Calculated properties

Task: estimate the r²SCAN result for Hf1 Mn1 Sb1 in No. 62.
Answer: V/N 19.1 Å3/atom

Q: What does GGA-PBE give for B2 nickel monoaluminide?
A: The density is 5.88 g/cm³, the energy above the lowest-energy combination of other phases is -51 meV per atom, the energy of cohesion is 4.75 eV per atom and the density of states at the Fermi energy is 0.42 per eV per atom.
As measured, it has a density of 5.86 g/cm³.

Q: What does rev-vdW-DF2 give for F3 Li1 Sn1 in No. 160?
A: The density is 4.51 g/cm³ and the energy above the lowest-energy combination of other phases is 7 meV per atom.

Q: What does GGA-PBE give for C2 Sc1 Ti1 in No. 166?
A: The density is 4.27 g/cm³, the energy above the lowest-energy combination of other phases is 143 meV per atom, the energy of cohesion is 6.78 eV per atom and the density of states at the Fermi energy is 0.45 per eV per atom.